Simulation summary

rev-vdW-DF2 run on SiH2I2* dissociating to SiH2I* + I* on Co/Si-terminated CoSi(100) at 2.6 acac/nm², 1.56 nm² cell, acac: acetylacetonate finished: d_TS(I-Si), breaking bond = 3.36 Å, abs(ν_imag) at the TS, rigid slab = 53 cm-1, net atomic Bader charges summed over the adsorbate in the transition state = -0.44 e, E_ZPE(TS) − E_ZPE(IS) = -0.01 eV